CuZr₄Mg (P4/mmm, tetragonal) by HSE06 → N(E) within ~0.4 eV of E_F 0.552 states/eV per atom
AuK₂Br₃Cl (Amm2, orthorhombic) by r²SCAN (remark: doubtful: a missing or small moment may come from starting with too little spin, or none) → N(E) within ~0.4 eV of E_F 0.313 states/eV per atom
Ga₄InMgS₈ (F4̄3m, cubic), -3% uniaxial strain along [111] by LAK → N(E) within ~0.4 eV of E_F 0.177 states/eV per atom
Zr₄SeS₃ (I4mm, tetragonal) by GGA-PBEsol → N(E) within ~0.4 eV of E_F 0.610 states/eV per atom, ω_max(Γ) of the simulation cell 327.3 cm^-1
MoTaN₂ (P6̄, hexagonal) by HSE06 → N(E) within ~0.4 eV of E_F 0.351 states/eV per atom
ZrHf₃C₄ (Pm3̄m, cubic) by GGA-PBEsol → N(E) within ~0.4 eV of E_F 0.148 states/eV per atom, modulus of rigidity (Hill average) 187.2 GPa, isotropic Young's modulus in the Voigt–Reuss–Hill (VRH) scheme 449.6 GPa, ω_max(Γ) of the simulation cell 575.9 cm^-1, ZrC–HfC mixing energy (Fm3̄m endmembers as reference) 3.406 meV per atom, ν (Hill average) 0.201
Co9Ni2Ir (P-62m) by GGA-PBEsol → N(E) within ~0.4 eV of E_F 1.082 states/eV per atom, degree of spin polarisation around E_F -31.00 %, modulus of rigidity (Hill average) 115.5 GPa, isotropic Young's modulus in the Voigt–Reuss–Hill (VRH) scheme 299.9 GPa, ω_max(Γ) of the simulation cell 297.6 cm^-1, largest local magnetic moment (spin contribution) 1.692 μB
In₅Mg₃Pt₄ (P4̄3m, cubic) by GGA-PBEsol (remark: doubtful) → N(E) within ~0.4 eV of E_F 0.430 states/eV per atom, PtIn₂–PtMg₂ mixing energy (Fm3̄m endmembers as reference) -32.56 meV per atom